Calculated properties

With DD-PBE0 on HSE06 geometries, we obtain for the point defect P_Al in AlN (aluminum nitride) (charge +1, spin 1/2, about Cs symmetry) (remark: this charge is never the stable one) a net unpaired spin on all aluminum atoms combined of 0.22 electrons, a net unpaired spin on all nitrogen atoms combined of 0.41 electrons and a net unpaired spin on all phosphorus atoms combined of 0.37 electrons.
Calculations on Ge on Al's site next to interstitial H in α-Al2O3 (space group R-3c) (charge +1, spin 1/2, about C1 symmetry) with PBEsol on HSE06 geometries (remark: this charge is never the stable one) yield a net unpaired spin on all aluminum atoms combined of 0.03 electrons, a net unpaired spin on all germanium atoms combined of 0.39 electrons, a net unpaired spin on all hydrogen atoms combined of 0.01 electrons and a net unpaired spin on all oxygen atoms combined of 0.57 electrons.
Calculations on the Al_Si–Va_N complex in β-N₄Si₃ (charge -1, spin 1/2, on the N site with 3 Si at a mean 1.73 Å, about Cs symmetry) with PBEsol on HSE06 geometries yield a net unpaired spin on all aluminum atoms combined of 0.09 electrons, a net unpaired spin on all nitrogen atoms combined of 0.30 electrons and a net unpaired spin on all silicon atoms combined of 0.60 electrons.
Calculations on the Al_Si–Cuᵢ complex in quartz (O₂Si) (space group P3₂21) (charge +1, spin 1/2, about C1 symmetry) with PBEsol on HSE06 geometries yield a net unpaired spin on all aluminum atoms combined of 0.00 electrons, a net unpaired spin on all copper atoms combined of 0.60 electrons, a net unpaired spin on all oxygen atoms combined of 0.39 electrons and a net unpaired spin on all silicon atoms combined of 0.01 electrons.
Calculations on the point defect Al_Hf in ferroelectric orthorhombic HfO₂ (charge +1, spin 1, about C1 symmetry) with r2SCAN on HSE06 geometries (remark: a lower, rearranged state exists; the electron may be partly the host's own) yield a net unpaired spin on all aluminum atoms combined of -0.01 electrons, a net unpaired spin on all hafnium atoms combined of -0.05 electrons and a net unpaired spin on all oxygen atoms combined of 2.07 electrons.
Calculations on the point defect Al_Sn in rutile O₂Sn (space group P4₂/mnm) (charge 0, spin 1/2, about C2v symmetry) with PBEsol on HSE06 geometries yield a net unpaired spin on all aluminum atoms combined of -0.01 electrons, a net unpaired spin on all oxygen atoms combined of 1.03 electrons and a net unpaired spin on all tin atoms combined of -0.03 electrons.
Calculations on the Al_Si–Hᵢ complex in N₂OSi₂ (space group Cmc2₁) (charge -1, spin 1/2, about C1 symmetry) with HSE (remark: this charge is never the stable one) yield a net unpaired spin on all aluminum atoms combined of 0.00 electrons, a net unpaired spin on all hydrogen atoms combined of 0.85 electrons, a net unpaired spin on all nitrogen atoms combined of 0.10 electrons, a net unpaired spin on all oxygen atoms combined of 0.05 electrons and a net unpaired spin on all silicon atoms combined of 0.00 electrons.
Calculations on the Al_Ga–Va_Ga complex in GaN (gallium nitride) (charge 0, spin 3/2, about Cs symmetry) with DD-PBE0 on HSE06 geometries yield a net unpaired spin on all aluminum atoms combined of 0.00 electrons, a net unpaired spin on all gallium atoms combined of -0.04 electrons and a net unpaired spin on all nitrogen atoms combined of 3.04 electrons.
Calculations on the point defect Al_Zr in monoclinic O₂Zr (charge 0, spin 1/2, about C1 symmetry) with HSE (remark: a lower, rearranged state exists) yield a net unpaired spin on all aluminum atoms combined of -0.01 electrons, a net unpaired spin on all oxygen atoms combined of 1.03 electrons and a net unpaired spin on all zirconium atoms combined of -0.03 electrons.
Calculations on the Al_Si–Feᵢ complex in Si (charge +1, spin 2, about Cs symmetry) with DD-PBE0 on HSE06 geometries yield a net unpaired spin on all aluminum atoms combined of 0.10 electrons, a net unpaired spin on all iron atoms combined of 2.77 electrons and a net unpaired spin on all silicon atoms combined of 1.13 electrons.
With r2SCAN on HSE06 geometries, we obtain for the point defect Al_Hf in ordered Hf₀.₅Zr₀.₅O₂ (space group Pc) (polar orthorhombic phase, Hf and Zr in alternate (001) planes, charge 0, spin 1/2, about C1 symmetry) (remark: a lower, rearranged state exists) a net unpaired spin on all aluminum atoms combined of -0.01 electrons, a net unpaired spin on all hafnium atoms combined of -0.01 electrons, a net unpaired spin on all oxygen atoms combined of 1.03 electrons and a net unpaired spin on all zirconium atoms combined of -0.01 electrons.
With HSE, we obtain for the point defect Al_Ti in rutile O₂Ti (charge +1, spin 1, about Cs symmetry) a net unpaired spin on all aluminum atoms combined of -0.01 electrons, a net unpaired spin on all oxygen atoms combined of 2.11 electrons and a net unpaired spin on all titanium atoms combined of -0.09 electrons.
With HSE, we obtain for the point defect Al_La in hexagonal La₂O₃ (charge -1, spin 1/2, about Cs symmetry) (remark: the cell is far too small for this state) a net unpaired spin on all aluminum atoms combined of 0.00 electrons, a net unpaired spin on all lanthanum atoms combined of 0.54 electrons and a net unpaired spin on all oxygen atoms combined of 0.46 electrons.